F-transfer step from adsorbed CF2 to the Ir(211) surface, CF2* → CF* + F*
functional: optB88-vdW//rev-vdW-DF2
remark: not checked against measurements
reaction energy relative to isolated adsorbed species, without coadsorbate interactions: -0.59 eV